DFT results

* amorphous InGaZnO4 generated with a cooling rate of 270 K/ps, O atom (bonded to 2 In and 1 Ga; 2.49 Å from the defect) at interstitial H (charge -1; as a hydroxyl; nearest metals Zn at 2.1 Å, Ga at 2.3 Å, Ga at 2.5 Å, In at 2.9 Å and In at 3.2 Å): r²SCAN (remark: not checked against measurements; a learned potential made the glass; metals trap two of the electrons, and in HSE06 such forms are almost never as stable as charge +1; includes a lasting rearrangement of the glass; without the cell's charged background, about 0.2 eV higher per unit of positive charge; with the core hole its sign may differ) O 1s binding energy shift without final-state effects, relative to the O average in the defect-free film -0.18 eV, change in the atom's initial-state O 1s binding energy on introducing the defect -0.49 eV